Simulation summary

reaction Ru(CH2CHCHCH2)(PhEt)* → Ru(cyclo[C(CH2CH2)CHCHCHCHCH])(CH2CHCHCH2)* + H* on Ru(10-15), PhEt: ethylbenzene / rev-vdW-DF2 (remark: DFT didn't follow the whole path; further bonds break past the saddle) / C-H bond length in the transition state (breaking bond) 1.57 Å / abs(ν_imag) at the TS, rigid slab 876 cm-1 / total net Bader charge of the adsorbed species in the TS geometry -0.81 e / ZPE correction to the forward barrier -0.21 eV